Relaxed structures from a DFT study of these cases:
- C on O's site with added H near the interface of amorphous SiO2 on β-Ga2O3(-201)
- C on O's site near the interface of amorphous SiO2 on β-Ga2O3(-201)

They can include metastable forms and reference structures, such as a clean host or a free molecule. Learned potentials proposed many of the starting structures, and made any amorphous part.

A periodic cell (CGa60HO155Si33, charge +7), relaxed in r2SCAN:
250
Lattice="10.5862 0 0 0.3246 10.5813 0 0 0 27.0751" pbc="T T T"
Ga 4.041 6.832 0.237
Ga 8.011 0.534 0.367
Ga 6.194 8.898 0.389
Ga 10.319 2.787 0.562
Ga 1.705 4.725 0.593
O 3.497 5.07 0.626
O 7.916 9.326 0.836
O 9.777 1.037 0.886
Ga 4.811 3.836 0.944
O 5.74 7.202 0.92
O 8.977 6.491 1.067
O 2.063 0.347 1.244
O 4.12 2.251 1.298
O 1.42 3.066 1.274
O 6.412 4.526 1.292
O 2.975 7.936 1.297
O 10.73 8.837 1.251
O 5.153 10.07 1.341
O 6.975 1.643 1.394
O 9.134 3.758 1.556
O 0.872 5.898 1.682
Ga 8.932 8.349 2.182
Ga 3.558 9.552 2.233
Ga 5.376 1.129 2.303
Ga 6.593 6.14 2.31
Ga 0.457 10.579 2.277
Ga 2.501 2.041 2.409
Ga 7.509 3.226 2.359
Ga 1.399 7.523 2.371
Ga 9.709 5.364 2.48
O 7.349 7.729 3.112
O 9.474 9.962 3.223
O 1.755 9.26 3.274
O 3.629 0.779 3.402
O 0.855 1.404 3.355
O 5.88 2.784 3.379
O 7.906 5.058 3.42
O 10.093 7.197 3.368
O 5.155 5.676 3.546
O 6.334 0.054 3.644
O 3.013 3.571 3.609
O 4.525 8.552 3.574
O 8.568 2.258 3.741
O 10.707 4.342 3.754
O 2.324 6.512 3.753
Ga 6.261 8.909 4.008
Ga 8.013 0.574 4.067
Ga 10.308 2.605 4.121
Ga 4.758 3.942 4.142
Ga 1.801 4.822 4.194
Ga 4.015 6.947 4.209
Ga 1.68 9.351 5.134
Ga 10.022 7.179 5.202
Ga 3.614 0.963 5.256
Ga 7.782 5.001 5.277
O 3.326 9.86 5.807
O 9.465 5.55 5.903
O 1.074 7.747 5.878
O 6.126 8.994 5.918
O 7.964 0.63 6.014
O 5.245 1.437 6.047
O 10.264 2.729 6.034
O 4.533 4.205 6.024
O 6.668 6.261 6.047
O 8.877 8.36 6.028
O 0.518 10.502 6.003
O 2.379 2.095 6.069
O 7.284 3.403 6.121
O 1.715 4.9 6.09
O 3.9 7.021 6.074
Ga 6.189 0.049 6.826
Ga 9.503 9.943 6.832
Ga 8.601 2.369 6.907
Ga 0.871 1.435 6.999
Ga 2.134 6.65 7.036
Ga 7.332 7.753 7.003
Ga 4.311 8.761 7.007
Ga 5.635 3.035 7.108
Ga 2.857 3.649 7.138
Ga 10.578 4.511 7.078
Ga 5.111 5.828 7.122
O 9.627 1.082 7.988
O 5.547 7.551 8.043
O 7.749 9.58 7.96
O 3.329 5.418 8.06
O 2.795 8.156 8.121
O 5.022 10.234 8.086
O 4.09 2.653 8.225
O 1.173 3.301 8.182
O 9.107 3.837 8.203
O 0.621 6.027 8.175
O 6.076 4.585 8.268
O 1.845 0.482 8.366
O 6.881 1.825 8.385
O 8.267 6.712 8.416
O 10.47 8.906 8.418
Ga 3.613 0.983 8.825
Ga 7.777 4.945 8.811
Ga 9.98 7.09 8.94
Ga 1.736 9.376 8.913
H 9.996 9.425 9.161
C 7.015 1.644 9.642
Ga 9.568 1.279 9.798
Ga 5.254 7.844 9.841
Ga 7.579 9.699 9.767
Ga 3.144 5.604 9.883
Ga 0.957 3.532 10.028
O 6.323 0.731 10.251
O 7.956 2.242 10.304
O 9.303 10.159 10.263
O 4.817 6.133 10.375
O 6.958 8.192 10.493
O 0.441 1.867 10.627
O 2.651 3.991 10.61
O 3.358 1.141 10.696
O 2.049 6.873 10.704
O 4.185 9.047 10.678
O 1.316 9.489 10.729
O 7.74 5.087 10.825
O 9.841 7.321 10.8
O 10.49 4.652 11.178
Ga 5.922 5.158 11.449
O 5.31 3.475 11.623
Ga 3.566 2.722 11.721
Ga 8.052 7.159 11.674
Ga 2.712 8.413 11.708
Ga 10.265 9.203 11.717
Ga 0.728 6.23 11.842
Ga 1.384 0.781 11.988
Ga 4.494 10.475 12.057
Ga 8.885 4.372 12.249
O 8.641 8.795 12.518
O 6.407 6.513 12.58
O 10.285 0.265 12.676
O 2.817 10.044 12.726
O 1.998 2.407 12.815
Ga 6.194 2.265 12.884
O 3.717 7.312 12.916
O 4.593 1.492 12.955
O 0.685 7.9 12.959
O 5.711 9.441 13.047
O 8.925 6.065 13.131
O 1.805 5.317 13.166
O 9.776 3.077 13.287
O 7.467 0.909 13.397
O 7.114 3.746 13.534
Ga 7.432 9.648 13.558
Ga 9.251 1.353 13.693
Ga 1.015 3.692 13.686
Ga 5.434 7.701 13.66
Ga 3.021 6.4 14.307
O 7.239 7.948 14.509
Si 8.329 6.714 14.589
Si 0.443 8.04 14.592
O 0.799 9.55 14.969
Si 6.963 4.041 15.18
O 9.633 7.483 15.167
O 1.491 6.972 15.283
O 4.564 7.31 15.301
O 0.614 4.261 15.377
O 7.755 5.441 15.416
O 9.276 0.687 15.56
O 5.385 4.197 15.585
O 7.525 2.657 15.811
O 2.98 5.283 15.943
Si 1.295 5.48 16.138
Si 0.5 10.574 16.195
O 1.156 1.249 16.355
O 3.187 2.87 16.415
Si 8.054 1.342 16.599
Si 4.091 4.176 16.594
Si 4.714 8.027 16.794
O 6.905 0.267 16.908
O 3.759 9.346 16.88
O 6.266 8.458 17.035
Si 2.144 2.079 17.388
O 0.605 5.883 17.469
O 0.392 9.646 17.471
O 8.957 1.713 17.845
O 4.192 7.066 17.985
Si 6.705 9.694 18.013
O 4.421 4.54 18.117
O 3.111 1.115 18.202
O 8.178 4.17 18.295
Si 3.752 10.136 18.335
O 1.337 3.045 18.395
O 5.319 10.046 18.815
O 6.424 6.107 18.86
Si 8.521 2.76 19.024
Si 4.825 5.918 18.952
Si 10.659 6.308 18.963
O 9.055 6.489 18.981
Si 0.895 9.285 19.008
O 7.93 9.397 19.016
O 2.477 9.582 19.177
Si 7.841 5.456 19.25
O 0.744 7.714 19.292
O 7.122 2.217 19.625
Si 0.705 3.493 19.858
O 0.581 5.109 19.898
O 10.412 10.139 19.87
O 9.806 2.847 19.987
Si 8.883 9.73 20.315
O 4.267 5.978 20.459
O 7.781 4.9 20.751
Si 6.84 1.555 21.095
O 1.605 3.041 21.095
O 7.868 0.324 21.155
O 5.307 1.052 21.208
O 9.11 8.481 21.318
O 3.231 10.377 21.836
Si 7.193 4.304 22.144
Si 4.349 5.645 22.078
O 7.247 2.685 22.177
Si 4.122 0.829 22.282
O 5.644 4.715 22.305
Si 2.34 3.355 22.51
O 3.003 4.835 22.505
O 0.897 8.82 22.593
O 3.512 2.265 22.674
Si 9.841 8.617 22.768
O 4.562 6.967 23.028
Si 2.172 9.773 22.951
O 8.125 4.929 23.29
O 9.207 9.939 23.482
O 4.809 0.211 23.633
O 9.422 7.283 23.585
O 1.239 0.506 23.659
O 1.272 3.13 23.751
Si 8.271 6.282 24.143
O 3.163 9.107 24.075
O 6.824 6.992 24.282
Si 0.735 1.781 24.465
Si 5.25 7.197 24.501
O 9.729 1.592 24.698
Si 4.387 9.936 24.759
Si 8.878 0.186 24.856
O 5.365 8.748 25.383
O 8.647 5.839 25.644
O 4.375 6.415 25.588
O 7.55 0.594 25.676
O 9.862 9.676 25.91
O 3.566 0.278 25.995
O 1.309 1.632 26.035
O 0.258 7.202 26.319
O 1.757 9.469 26.327
Si 2.096 0.327 26.656
O 10.69 4.583 26.659
Si 9.782 6.019 26.732
Si 0.349 8.776 26.656

A periodic cell (CGa60HO155Si33, charge +7), relaxed in HSE06:
250
Lattice="10.5862 0 0 0.3246 10.5813 0 0 0 27.0751" pbc="T T T"
Ga 4.022 6.774 0.185
Ga 8.081 0.385 0.279
Ga 6.162 8.817 0.36
O 3.467 5.011 0.548
Ga 10.274 2.768 0.588
Ga 1.679 4.659 0.555
O 7.898 9.218 0.758
O 9.777 1.005 0.878
Ga 4.756 3.8 0.941
O 5.704 7.126 0.911
O 8.986 6.446 1.037
O 2.058 0.27 1.229
O 1.404 3.005 1.246
O 10.781 8.748 1.184
O 4.106 2.196 1.285
O 6.376 4.435 1.297
O 2.972 7.874 1.256
O 5.187 9.992 1.422
O 9.069 3.744 1.534
O 7.114 1.319 1.646
O 0.838 5.852 1.606
Ga 8.961 8.203 2.069
Ga 3.552 9.448 2.237
Ga 0.543 10.488 2.207
Ga 5.269 1.089 2.335
Ga 6.533 6.066 2.32
Ga 1.404 7.436 2.348
Ga 2.453 2.005 2.435
Ga 7.487 3.28 2.455
Ga 9.711 5.312 2.487
O 7.343 7.656 3.028
O 9.493 9.854 3.018
O 1.766 9.183 3.245
Ga 7.992 0.596 3.252
O 0.812 1.351 3.334
O 10.079 7.116 3.336
O 3.608 0.743 3.421
O 5.84 2.705 3.356
O 7.852 5.003 3.455
O 2.997 3.487 3.645
O 5.123 5.569 3.55
O 4.526 8.435 3.552
O 8.539 2.232 3.726
O 10.714 4.238 3.698
O 2.328 6.388 3.678
O 6.69 10.549 3.863
Ga 6.264 8.734 4.002
Ga 10.265 2.529 4.187
Ga 4.74 3.846 4.23
Ga 1.771 4.742 4.24
Ga 3.982 6.845 4.221
Ga 1.627 9.293 5.126
Ga 9.957 7.158 5.192
Ga 3.485 0.954 5.298
Ga 7.722 4.985 5.366
Ga 6.393 0.223 5.815
O 1.062 7.657 5.772
O 3.274 9.825 5.78
O 9.44 5.507 5.861
O 8.797 8.363 5.919
O 6.061 9.036 5.88
O 0.473 10.453 5.939
O 6.624 6.307 6.048
O 8.088 0.719 6.063
O 5.111 1.46 6.057
O 2.288 2.065 6.136
O 10.194 2.741 6.055
O 4.499 4.165 6.072
O 1.675 4.87 6.104
O 3.879 6.988 6.057
O 7.207 3.373 6.173
Ga 0.729 1.39 6.924
Ga 9.454 9.891 6.894
Ga 8.539 2.354 7.035
Ga 2.066 6.622 7.047
Ga 4.289 8.743 6.963
Ga 5.077 5.845 7.149
Ga 7.318 7.806 7.059
Ga 2.777 3.667 7.208
Ga 10.501 4.525 7.152
Ga 5.597 3.021 7.257
O 7.76 9.505 7.921
O 9.659 1.078 7.998
O 5.505 7.638 8.036
O 2.77 8.134 8.041
O 3.285 5.432 8.08
O 1.11 3.345 8.241
O 9.024 3.859 8.22
O 0.545 6.066 8.156
O 4.622 10.291 8.17
O 3.983 2.642 8.265
O 6.02 4.635 8.286
O 10.447 8.883 8.294
O 8.24 6.686 8.388
H 5.545 10.435 8.408
O 1.557 0.465 8.48
O 6.852 1.996 8.595
Ga 1.601 9.197 8.849
Ga 7.721 4.962 8.899
Ga 9.919 7.208 8.913
Ga 3.288 1.097 8.959
Ga 10.314 0.721 9.647
Ga 7.803 9.723 9.701
C 6.703 1.679 9.828
Ga 3.133 5.643 9.92
Ga 5.326 7.909 9.876
O 6.197 0.515 10.113
Ga 0.876 3.574 10.091
O 4.817 6.208 10.34
O 7.046 8.247 10.445
O 9.294 10.38 10.468
O 2.586 4.049 10.631
O 2.041 6.946 10.713
O 4.218 9.084 10.707
O 1.253 9.57 10.657
O 3.199 1.244 10.781
O 0.469 1.912 10.752
O 7.055 2.443 10.774
O 9.837 7.371 10.795
O 7.68 5.146 10.856
O 10.424 4.709 11.193
Ga 5.873 5.296 11.518
Ga 8.069 7.23 11.684
Ga 2.729 8.45 11.724
Ga 3.519 2.832 11.836
Ga 0.673 6.296 11.827
Ga 10.256 9.285 11.753
O 5.05 3.821 12.035
Ga 4.541 10.488 12.045
Ga 1.447 0.889 12.136
Ga 8.842 4.411 12.305
Ga 6.306 2.328 12.608
O 6.431 6.647 12.588
O 8.669 8.818 12.576
O 2.848 10.063 12.714
O 10.385 0.278 12.79
O 4.723 1.511 12.768
O 3.747 7.341 12.924
O 2.049 2.475 12.985
O 0.707 7.956 12.966
O 8.937 6.121 13.13
O 5.722 9.484 13.106
O 1.746 5.377 13.161
O 9.811 3.118 13.313
O 7.508 0.944 13.413
O 7.222 3.756 13.46
Ga 7.451 9.707 13.572
Ga 9.273 1.388 13.684
Ga 0.986 3.766 13.744
Ga 5.454 7.766 13.72
Ga 3.017 6.408 14.264
Si 8.345 6.76 14.588
O 7.272 8.001 14.557
Si 0.466 8.067 14.601
O 0.833 9.558 15.024
Si 7 4.045 15.103
O 9.671 7.484 15.178
O 1.53 7.006 15.287
O 4.577 7.358 15.327
O 0.632 4.324 15.439
O 7.762 5.457 15.368
O 5.423 4.191 15.513
O 9.312 0.714 15.581
O 7.571 2.691 15.784
O 3.027 5.301 15.899
Si 0.197 0.025 16.218
Si 1.353 5.536 16.157
O 1.187 1.274 16.378
O 3.227 2.897 16.417
Si 4.149 4.196 16.539
Si 8.085 1.381 16.584
Si 4.742 8.069 16.808
O 6.934 0.317 16.927
O 3.787 9.384 16.907
O 6.289 8.508 17.058
Si 2.184 2.112 17.388
O 0.732 5.95 17.517
O 0.418 9.694 17.507
O 8.977 1.754 17.839
O 4.237 7.104 18.003
Si 6.731 9.747 18.021
O 4.508 4.58 18.052
O 3.141 1.154 18.217
O 8.193 4.19 18.304
Si 3.785 10.178 18.349
O 1.386 3.082 18.4
O 5.35 10.098 18.83
Si 4.88 5.936 18.924
O 6.477 6.147 18.885
Si 8.555 2.786 19.022
Si 10.727 6.341 18.988
O 9.12 6.49 18.985
Si 0.932 9.323 19.025
O 7.953 9.443 19.033
O 2.511 9.626 19.198
Si 7.889 5.48 19.251
O 0.776 7.758 19.34
O 7.175 2.224 19.651
Si 0.746 3.521 19.852
O 0.635 5.136 19.923
O 10.447 10.165 19.9
O 9.846 2.883 19.974
Si 8.919 9.749 20.319
O 4.308 5.947 20.432
O 7.827 4.915 20.752
Si 6.898 1.557 21.111
O 1.632 3.046 21.094
O 7.92 0.327 21.193
O 5.373 1.037 21.243
O 9.148 8.485 21.31
O 3.307 10.34 21.844
Si 4.392 5.628 22.042
Si 7.237 4.305 22.127
O 7.291 2.691 22.191
Si 4.176 0.813 22.29
O 5.69 4.714 22.296
Si 2.387 3.343 22.491
O 3.057 4.818 22.496
O 0.955 8.787 22.591
O 3.548 2.244 22.657
Si 9.897 8.593 22.742
Si 2.231 9.741 22.935
O 4.599 6.953 22.998
O 8.164 4.923 23.281
O 9.285 9.912 23.481
O 1.293 0.477 23.629
O 9.458 7.272 23.57
O 4.839 0.212 23.668
O 1.338 3.11 23.75
Si 8.302 6.277 24.119
O 3.214 9.079 24.074
O 6.857 6.991 24.257
Si 0.809 1.753 24.441
Si 5.282 7.164 24.466
O 9.803 1.575 24.681
Si 8.938 0.189 24.821
Si 4.427 9.904 24.767
O 5.402 8.712 25.4
O 4.405 6.384 25.548
O 7.604 0.626 25.631
O 8.649 5.827 25.625
O 9.865 9.685 25.94
O 3.617 0.194 26.044
O 1.384 1.578 26.002
O 0.256 7.157 26.25
O 1.769 9.426 26.267
Si 2.121 0.268 26.636
O 10.661 4.519 26.637
Si 0.372 8.722 26.601
Si 9.793 5.975 26.704

A periodic cell (CGa60HO155Si33, charge +5), relaxed in HSE06:
250
Lattice="10.5862 0 0 0.3246 10.5813 0 0 0 27.0751" pbc="T T T"
Ga 8.058 0.533 0.271
Ga 4.15 6.758 0.256
Ga 10.339 2.86 0.527
Ga 1.811 4.732 0.615
O 9.805 1.103 0.808
O 8.103 9.353 0.846
O 3.549 5.128 0.9
O 5.848 7.113 0.905
O 9.063 6.538 1.031
Ga 6.43 8.785 1.149
O 2.084 0.326 1.18
O 1.446 3.046 1.176
O 10.825 8.863 1.208
O 3.09 7.944 1.329
O 7.021 1.576 1.352
O 4.144 2.343 1.415
O 6.356 4.47 1.423
O 5.181 10.047 1.422
O 9.163 3.828 1.524
O 0.913 5.916 1.68
Ga 7.52 3.201 2.144
Ga 4.618 4.039 2.125
Ga 0.199 0.055 2.18
Ga 5.362 1.155 2.171
Ga 9.102 8.389 2.174
Ga 6.64 6.082 2.317
Ga 1.536 7.507 2.349
Ga 3.563 9.563 2.296
Ga 2.519 2.053 2.362
Ga 9.773 5.419 2.465
O 7.258 7.968 2.92
O 9.577 10.01 3.182
O 0.833 1.459 3.301
O 5.846 2.828 3.314
O 1.781 9.25 3.269
O 3.521 0.691 3.393
O 8.045 5.329 3.422
O 10.134 7.256 3.376
O 3.094 3.589 3.463
O 5.185 5.598 3.453
O 6.348 0.116 3.585
O 8.547 2.306 3.62
O 4.551 8.524 3.647
O 0.17 4.375 3.758
O 2.361 6.512 3.791
Ga 8.059 0.592 3.934
Ga 10.273 2.653 4.086
Ga 1.91 4.771 4.14
Ga 6.236 9.021 4.111
Ga 4.102 6.84 4.169
Ga 5.681 3.036 5.051
Ga 1.685 9.32 5.115
Ga 3.464 0.919 5.2
Ga 7.862 5.184 5.225
Ga 10.075 7.213 5.202
O 5.125 1.432 5.85
O 3.299 9.831 5.847
O 7.98 0.644 5.866
O 7.307 3.537 5.852
O 9.523 5.609 5.934
O 1.111 7.737 5.9
O 10.167 2.747 6.018
O 8.881 8.387 5.986
O 6.133 9.12 5.986
O 0.533 10.498 5.96
O 2.335 2.081 6.104
O 1.773 4.862 6.069
O 6.707 6.332 6.096
O 3.956 6.973 6.065
O 4.698 4.046 6.334
Ga 9.488 9.996 6.745
Ga 6.215 0.268 6.906
Ga 8.43 2.374 6.894
Ga 0.791 1.444 6.995
Ga 10.572 4.474 7.049
Ga 2.184 6.612 7.007
Ga 7.347 7.857 7.028
Ga 4.356 8.784 7.003
Ga 2.849 3.624 7.137
Ga 5.145 5.846 7.122
O 9.613 1.066 7.921
O 6.851 1.832 7.915
Ga 5.57 3.106 7.851
O 7.774 9.634 7.935
O 5.566 7.6 8.049
O 3.345 5.393 8.074
O 2.848 8.13 8.127
O 5.021 10.318 8.117
O 1.117 3.283 8.166
O 9.017 3.852 8.181
O 0.655 5.982 8.172
O 1.79 0.441 8.357
O 3.918 2.627 8.438
O 8.322 6.789 8.414
O 10.523 8.858 8.354
O 6.111 4.745 8.476
Ga 3.499 0.907 8.918
Ga 7.854 5.066 8.887
Ga 10.051 7.098 8.922
Ga 1.723 9.323 8.88
H 10.034 9.38 9.122
Ga 9.481 1.23 9.728
Ga 7.652 9.743 9.739
Ga 5.249 7.914 9.838
Ga 3.086 5.619 9.88
Ga 0.894 3.498 10.02
O 9.431 10 10.162
O 4.732 6.233 10.379
O 6.959 8.257 10.465
O 6.796 0.794 10.59
C 7.739 1.653 10.607
O 0.392 1.817 10.558
O 2.559 4.016 10.614
O 2.005 6.863 10.731
O 4.192 9.099 10.715
O 1.347 9.455 10.72
O 3.253 1.147 10.772
O 7.687 5.223 10.841
O 9.849 7.279 10.798
O 10.406 4.598 11.187
O 7.616 2.607 11.432
Ga 5.84 5.266 11.442
Ga 8.032 7.162 11.654
Ga 2.706 8.414 11.702
Ga 10.273 9.17 11.706
Ga 3.489 2.768 11.768
O 5.104 3.69 11.818
Ga 0.659 6.193 11.828
Ga 1.363 0.77 11.924
Ga 4.456 10.49 12.154
Ga 8.78 4.29 12.26
O 8.618 8.798 12.493
O 10.257 0.255 12.64
O 6.374 6.589 12.571
Ga 6.213 2.344 12.827
O 1.939 2.398 12.826
O 2.77 10.038 12.751
O 4.627 1.528 12.904
O 3.687 7.315 12.929
O 0.646 7.881 12.966
O 8.871 6.029 13.138
O 5.676 9.457 13.124
O 1.733 5.302 13.173
O 9.744 3.057 13.352
O 7.441 0.879 13.556
O 7.082 3.79 13.613
Ga 7.423 9.639 13.574
Ga 9.228 1.319 13.692
Ga 0.945 3.675 13.697
Ga 5.406 7.716 13.686
Ga 2.969 6.374 14.274
O 7.234 7.944 14.52
Si 8.302 6.695 14.583
Si 0.408 8.024 14.587
O 0.753 9.534 14.975
Si 6.941 4.055 15.232
O 9.613 7.452 15.166
O 1.468 6.965 15.28
O 4.531 7.298 15.305
O 0.599 4.253 15.399
O 7.726 5.46 15.466
O 9.266 0.685 15.586
O 5.364 4.201 15.637
O 7.499 2.676 15.873
O 2.954 5.272 15.929
Si 1.275 5.48 16.133
Si 0.465 10.558 16.2
O 1.141 1.215 16.368
O 3.157 2.86 16.426
Si 8.029 1.336 16.598
Si 4.055 4.17 16.6
Si 4.688 8.019 16.784
O 6.878 0.264 16.911
O 3.73 9.334 16.871
O 6.235 8.459 17.017
Si 2.117 2.061 17.39
O 0.603 5.892 17.468
O 0.355 9.622 17.466
O 8.929 1.688 17.853
O 4.181 7.06 17.977
Si 6.672 9.689 17.997
O 4.365 4.533 18.123
O 3.084 1.099 18.203
O 8.166 4.156 18.277
Si 3.718 10.119 18.324
O 1.301 3.023 18.389
O 6.403 6.074 18.833
O 5.283 10.025 18.797
Si 4.804 5.905 18.937
Si 8.489 2.748 19.01
Si 10.629 6.297 18.951
O 9.027 6.472 18.957
Si 0.854 9.266 18.998
O 7.889 9.377 18.999
O 2.435 9.561 19.145
Si 7.819 5.435 19.234
O 0.707 7.7 19.295
O 7.088 2.216 19.598
Si 0.661 3.48 19.842
O 0.537 5.093 19.877
O 10.367 10.115 19.853
O 9.768 2.834 19.973
Si 8.838 9.71 20.299
O 4.255 5.962 20.433
O 7.764 4.873 20.726
O 7.825 0.311 21.119
O 5.269 1.045 21.119
Si 6.799 1.541 21.06
O 1.544 3.033 21.077
O 9.05 8.461 21.293
O 3.195 10.372 21.708
Si 4.338 5.604 22.046
O 7.219 2.653 22.145
Si 7.19 4.271 22.128
Si 4.072 0.822 22.184
O 5.64 4.679 22.256
O 2.978 4.816 22.438
Si 2.314 3.347 22.47
O 0.855 8.792 22.492
O 3.488 2.268 22.553
Si 9.809 8.585 22.733
Si 2.112 9.791 22.823
O 4.519 6.905 22.983
O 8.183 4.85 23.242
O 1.135 0.556 23.406
O 9.228 9.926 23.445
O 4.742 0.247 23.533
O 9.362 7.258 23.541
O 1.291 3.135 23.732
O 3.063 9.173 23.968
Si 8.266 6.198 24.127
O 6.771 6.741 24.251
Si 0.777 1.749 24.394
Si 5.223 7.131 24.453
Si 4.387 9.868 24.622
O 9.778 1.596 24.674
Si 8.931 0.189 24.808
O 5.381 8.673 24.982
O 7.604 0.604 25.6
O 8.723 5.788 25.611
O 4.322 6.421 25.578
O 1.444 1.515 25.887
O 9.943 9.705 25.865
O 3.67 0.124 25.964
O 0.288 7.218 26.261
O 1.832 9.403 26.283
Si 2.198 0.249 26.593
Si 0.406 8.778 26.614
O 0.187 4.619 26.657
Si 9.843 6.031 26.706
